DFT results

We ran ωB97M-V without VV10//ωB97X-D3(BJ) on gaseous SiF3(OSiMe3) (name: trifluoro(trimethylsiloxy)silane) (remark: not checked against measurements) and found that its isotropic static electronic polarizability is 12.7 Å3. We ran ωB97M-V without VV10//ωB97X-D3(BJ) on gaseous NbFCl2 (name: dichlorofluoroniobium) (remark: not checked against measurements) and found that its isotropic static electronic polarizability is 10.5 Å3. When gaseous SiMe(NMe2)3 (name: tris(dimethylamino)(methyl)silane) is calculated with ωB97M-V without VV10//ωB97X-D3(BJ) (remark: not checked against measurements), the isotropic static electronic polarizability is 20.6 Å3. We ran ωB97M-V without VV10//ωB97X-D3(BJ) on gaseous SiH3(iPr-amd) (name: (N,N'-diisopropylacetamidinato)silane) (remark: not checked against measurements) and found that its isotropic static electronic polarizability is 21.5 Å3. When gaseous Ru(Me-amd)2 (name: bis(N,N'-dimethylacetamidinato)ruthenium) is calculated with ωB97M-V without VV10//ωB97X-D3(BJ) (remark: not checked against measurements), the isotropic static electronic polarizability is 25.7 Å3. We ran ωB97M-V without VV10//ωB97X-D3(BJ) on gaseous TiCl3(OH) (name: trichloro(hydroxo)titanium) (remark: not checked against measurements) and found that its isotropic static electronic polarizability is 12.4 Å3. We ran ωB97M-V without VV10//ωB97X-D3(BJ) on gaseous Ru(NH2)3 (name: triamidoruthenium) (remark: not checked against measurements) and found that its isotropic static electronic polarizability is 10.5 Å3. We ran ωB97M-V without VV10//ωB97X-D3(BJ) on gaseous ZrCpH3 (name: (cyclopentadienyl)trihydridozirconium) (remark: not checked against measurements) and found that its isotropic static electronic polarizability is 14.7 Å3. When gaseous OtBu (name: tert-butoxyl radical) is calculated with ωB97M-V without VV10//ωB97X-D3(BJ) (remark: not checked against measurements), the isotropic static electronic polarizability is 8.60 Å3. We ran ωB97M-V without VV10//ωB97X-D3(BJ) on gaseous CuCl(CNMe) (name: chloro(methyl isocyanide)copper) (remark: not checked against measurements) and found that its isotropic static electronic polarizability is 10.8 Å3. When gaseous Ga(OAc)3 (name: tris(acetato)gallium) is calculated with ωB97M-V without VV10//ωB97X-D3(BJ) (remark: not checked against measurements), the isotropic static electronic polarizability is 16.6 Å3. When gaseous Pt(MeCp)Me2 (name: dimethyl(methylcyclopentadienyl)platinum) is calculated with ωB97M-V without VV10//ωB97X-D3(BJ) (remark: not checked against measurements), the isotropic static electronic polarizability is 19.8 Å3. When gaseous Y(MeCp) (name: (methylcyclopentadienyl)yttrium) is calculated with ωB97M-V without VV10//ωB97X-D3(BJ) (remark: not checked against measurements; a ground state's spin is unsure), the isotropic static electronic polarizability is 28.7 Å3. We ran ωB97M-V without VV10//ωB97X-D3(BJ) on gaseous Se(OMe) (name: methoxoselenium) (remark: not checked against measurements) and found that its isotropic static electronic polarizability is 6.96 Å3. We ran ωB97M-V without VV10//ωB97X-D3(BJ) on gaseous Cu(PH3) (name: (phosphine)copper) (remark: not checked against measurements) and found that its isotropic static electronic polarizability is 13.6 Å3. When gaseous Si(SH)4 (name: tetrakis(sulfanyl)silane) is calculated with ωB97M-V without VV10//ωB97X-D3(BJ) (remark: not checked against measurements), the isotropic static electronic polarizability is 16.5 Å3. We ran ωB97M-V without VV10//ωB97X-D3(BJ) on gaseous GeCl3(OSiH3) (name: trichloro(siloxy)germane) (remark: not checked against measurements) and found that its isotropic static electronic polarizability is 14.5 Å3. When gaseous Zr(OiPr)2 (name: diisopropoxozirconium) is calculated with ωB97M-V without VV10//ωB97X-D3(BJ) (remark: not checked against measurements; a ground state's spin is unsure; spin-contaminated), the isotropic static electronic polarizability is 25.6 Å3. When gaseous GaCl(OMe) (name: chloro(methoxo)gallium) is calculated with ωB97M-V without VV10//ωB97X-D3(BJ) (remark: not checked against measurements), the isotropic static electronic polarizability is 9.81 Å3. We ran ωB97M-V without VV10//ωB97X-D3(BJ) on gaseous IrF2(NH2) (name: amidodifluoroiridium) (remark: not checked against measurements) and found that its isotropic static electronic polarizability is 7.08 Å3. We ran ωB97M-V without VV10//ωB97X-D3(BJ) on gaseous AsOF (name: fluorooxoarsenic) (remark: not checked against measurements) and found that its isotropic static electronic polarizability is 4.49 Å3. We ran ωB97M-V without VV10//ωB97X-D3(BJ) on gaseous Zr(allyl)Cl3 (name: (allyl)trichlorozirconium) (remark: not checked against measurements) and found that its isotropic static electronic polarizability is 17.7 Å3. We ran ωB97M-V without VV10//ωB97X-D3(BJ) on gaseous AlCl3(OH2) (name: aquatrichloroaluminium) (remark: not checked against measurements) and found that its isotropic static electronic polarizability is 10.6 Å3. When gaseous PH(NMe2) (name: (dimethylamido)hydridophosphorus) is calculated with ωB97M-V without VV10//ωB97X-D3(BJ) (remark: not checked against measurements), the isotropic static electronic polarizability is 10.1 Å3. We ran ωB97M-V without VV10//ωB97X-D3(BJ) on gaseous GeF2Cl2 (name: dichlorodifluorogermane) (remark: not checked against measurements) and found that its isotropic static electronic polarizability is 8.19 Å3. When gaseous La(iPrCp) (name: (isopropylcyclopentadienyl)lanthanum) is calculated with ωB97M-V without VV10//ωB97X-D3(BJ) (remark: not checked against measurements; a ground state's spin is unsure; spin-contaminated), the isotropic static electronic polarizability is 42.5 Å3. We ran ωB97M-V without VV10//ωB97X-D3(BJ) on gaseous ZrClI (name: chloroiodozirconium) (remark: not checked against measurements) and found that its isotropic static electronic polarizability is 16.5 Å3. We ran ωB97M-V without VV10//ωB97X-D3(BJ) on gaseous IrH(PF3)2 (name: hydridobis(trifluorophosphine)iridium) (remark: not checked against measurements) and found that its isotropic static electronic polarizability is 13.3 Å3. We ran ωB97M-V without VV10//ωB97X-D3(BJ) on gaseous Mo(C4H6)(CO) (name: (butadiene)(carbonyl)molybdenum) (remark: not checked against measurements) and found that its isotropic static electronic polarizability is 15.5 Å3. We ran ωB97M-V without VV10//ωB97X-D3(BJ) on gaseous AlBr3(PMe3) (name: tribromo(trimethylphosphine)aluminium) (remark: not checked against measurements) and found that its isotropic static electronic polarizability is 22.5 Å3. When gaseous MoCl(PMe3)2 (name: chlorobis(trimethylphosphine)molybdenum) is calculated with ωB97M-V without VV10//ωB97X-D3(BJ) (remark: not checked against measurements), the isotropic static electronic polarizability is 29.3 Å3. We ran ωB97M-V without VV10//ωB97X-D3(BJ) on gaseous Rh(SiH3)(CO)4 (name: tetracarbonyl(silyl)rhodium) (remark: not checked against measurements) and found that its isotropic static electronic polarizability is 18.3 Å3.